At the SevenNet-l3i5 (machine-learned potential) level, CdZn4Se4Te in R3m (-0.8% isotropic strain within the (11-20) plane) (remark: without LO-TO splitting) shows a top optical phonon of 212 cm⁻¹.
According to GGA-PBEsol, Pd2Ga3 in P-3m1 (remark: without LO-TO splitting) has a top optical phonon of 221 cm⁻¹.
At the SevenNet-0 (machine-learned potential) level, Mg9InAl2 in P4/mmm (remark: without LO-TO splitting) shows a top optical phonon of 224 cm⁻¹.
At the rigid-ion Morse (force field) level, NiSiO3 in R-3 (-2.25% [0001] uniaxial strain, lateral dimensions fixed) (remark: without LO-TO splitting) shows a top optical phonon of 952 cm⁻¹.
At the HSE06+D3(BJ) level, NbTe2Br2 in P-1 (on the lattice of NbSe2Br2) (remark: without LO-TO splitting) shows a top optical phonon of 296 cm⁻¹.
According to r²SCAN, Hg6S2Te3Se in Cm (remark: without LO-TO splitting) has a top optical phonon of 240 cm⁻¹.
According to r²SCAN, BeZn3Se4 in I-42m (remark: without LO-TO splitting) has a top optical phonon of 467 cm⁻¹.
At the MACE-MPA-0 (machine-learned potential) level, Y2Cu3Zn in Cm (remark: without LO-TO splitting) shows a top optical phonon of 186 cm⁻¹.